Calculated properties

[ωB97X-D3(BJ)] gaseous NbF4Cl, name: chlorotetrafluoroniobium: largest F–Nb–F bond angle = 170 deg
[ωB97M-V//ωB97X-D3(BJ)] dissociation of TeO₂(OH)₂⁺ into TeO₂(OH) and OH⁺ in the gas phase (remark: not checked against measurements): E_diss at 0 K = 4.68 eV